DFT results

DFT-HSE06 predicts that La₂Mg₆SiGe (space group Amm2) has a calculated VBM–CBM gap of 0.0 eV. PBEsol+DMFT predicts that Ca₂Co₂SiN (space group Immm) (-1% (010) biaxial strain) has a calculated VBM–CBM gap of 0.0 eV. DFT-PBEsol gives Ti₃W₃C₄ (space group P3m1) a calculated VBM–CBM gap of 0.0 eV. DFT-HSE06 gives Nb₂NiAl₃ (space group P6₃/mmc) a calculated VBM–CBM gap of 0.0 eV.